DFT results

formula & system & functional & remark & desorption energy of both gaseous products [eV] \\
\hline
amorphous InGaZnO4 with 6.9 OH per nm² & etch step *In + *OH + HF(g) + NH3(g) → *In-F + H2O(g) + NH3(g) (HF turning OH into H2O, with NH3 as the proton's relay, with its F going to In), 1.16 nm² cell & rev-vdW-DF2//r2SCAN+rVV10 & not checked against measurements; a better way to the gas may need less; one patch of a glass that a learned potential made; other bonds change too; the surface is metastable, as it has a lower form & 1.40 \\
α-quartz SiO2(0001) with a geminal silanol density of 9.7 nm⁻² & etch step (*O)Si(OH)3 + H2O(g) + H2O(g) → *OH + H2O(g) + Si(OH)4(g) (H2O breaking the last Si-O back bond, with a second H2O as the proton's relay; once the site has reacted with 1 H2O), in-plane cell area of 1.44 nm² & HSE06-D3(BJ)//r2SCAN+rVV10 with a ωB97M-V cluster correction & not checked against measurements; a better way to the gas may need less & 2.17 \\
monoclinic HfO2(-111) slab with a hydroxylated surface, OH densities 2.3 per nm² (terminal) and 2.3 per nm² (bridging) & etch step *Hf + *OH + HF(g) + H2O(g) → *Hf-F + H2O(g) + H2O(g) (HF turning OH into H2O, with H2O as the proton's relay), cell area 1.31 nm² & ωB97M-V//r2SCAN+rVV10 & not checked against measurements; a better way to the gas may need less & 2.49 \\
a-Al2O3, surface OH number density = 7.2 per nm² & etch step *Al + *OH + HF(g) + H2O(g) → *Al-F + H2O(g) + H2O(g) (HF turning OH into H2O, with H2O as the proton's relay), cell area 1.11 nm² & r2SCAN+rVV10 & not checked against measurements; a better way to the gas may need less; one patch of a glass that a learned potential made; the surface is metastable, as it has a lower form & 1.15 \\